DFT results

Calculations on the (101) surface of CrNbSe5 (P21/m) (ending in Se over Se, Se and Se) with r2SCAN+rVV10 yield a sphere-integrated magnetisation of the outermost chromium atoms of 2.83 μ_B.
Calculations on the (10-1) surface of CoMn(PO4)2 (P21/m) (ending in 2 O over O) with r2SCAN+U yield a sphere-integrated magnetisation of the outermost cobalt atoms of 2.91 μ_B and a sphere-integrated magnetisation of the outermost manganese atoms of 3.26 μ_B.
With r2SCAN+U, we obtain for the (001) surface of Ag2MnO8SrV2 (C2/c, monoclinic) (a half-occupied layer of SrO2 termination above V) a sphere-integrated magnetisation of the outermost manganese atoms of 4.17 μ_B.
Calculations on the (110) surface of calcium copper oxide (CaCu3O4) (Pm-3n, cubic) (a half-occupied layer of CuO2 termination above Cu) with DFT-r2SCAN yield a sphere-integrated magnetisation of the outermost copper atoms of 0.45 μ_B.